Compound  Space group  Theory  Result
Mn4CaO8  P-1  r²SCAN+U  modulus of rigidity 50 GPa; E 127 GPa
Ni7Fe  P4/mmm  DFT-r2SCAN  density 9.08 g/cc; decomposition energy ΔEd (compound minus competing phases) 12 meV/atom; cohesive energy (E_coh) 4.71 eV atom⁻¹; electronic density of states at the Fermi level N(EF) 1.02 per eV per atom
h-Fe7C3  -  DFT-r2SCAN  modulus of rigidity 98 GPa; E 259 GPa
OsU2C2  I4/mmm  DFT-r2SCAN  density 15.24 g/cc; decomposition energy ΔEd (compound minus competing phases) -51 meV/atom; cohesive energy (E_coh) 7.14 eV atom⁻¹; electronic density of states at the Fermi level N(EF) 0.41 per eV per atom